{"formula": "otherwise clean pseudomorphic Si0.5Ge0.5(001)-2×1 on Si (−2.0% in-plane strain)", "case": "reaction GaCH3* → Ga* + CH3* (decomposition of an adsorbed fragment; the group's CH3 moves to a surface Ge atom that is two bonds from its site) bridging the two atoms of one dimer (Si and Si), 2.36 nm² supercell", "xc": "RPBE//r2SCAN+rVV10", "remark": "r2SCAN+rVV10 missed its lab check on barriers; one random arrangement of the alloy; the surface rearranged as it relaxed", "activation barrier (from the start of the path) [eV]": 1.02, "reverse barrier [eV]": 1.49}
{"formula": "alpha-aluminium oxide", "sg": "R-3c", "case": "Ca_Al-Hf_Al associate, charge +1, spin 1/2, about C1 symmetry, nucleus: Hf with 6 O at 2.00 to 2.07 Å, part of the defect, 5.35 Å from the atom with the most spin", "xc": "PBEsol on HSE06 geometries", "net spin on the atom (in its Voronoi cell) [electrons]": 0.000}
{"formula": "amorphous In-Ga oxide (In:Ga = 2:1)", "case": "19 non-hydroxyl O atoms (those within 4 Å of the defect) at an O vacancy holding two H (charge +2; as one H on metal and a hydroxyl; the missing O was bonded to 1 In and 2 Ga; nearest metals Ga at 2.0 Å, Ga at 2.1 Å, In at 2.4 Å, In at 3.0 Å and Ga at 3.7 Å)", "xc": "r²SCAN", "remark": "not checked against measurements; a learned potential made the glass; without the cell's charged background, about 0.2 eV higher per unit of positive charge", "mean initial-state O 1s binding-energy shift (relative to the same atoms without the defect) [eV]": 0.16}
{"formula": "COOH(ad) on a Ru(10-15) slab preloaded with 1.8 C5H4Et groups per nm²", "case": "supercell area of 1.69 nm²", "xc": "rev-vdW-DF2", "remark": "this method missed its lab check on clean surfaces; the clean surface's cell may differ in width", "change in adsorption energy from the clean surface (positive if weaker) [eV]": -0.10}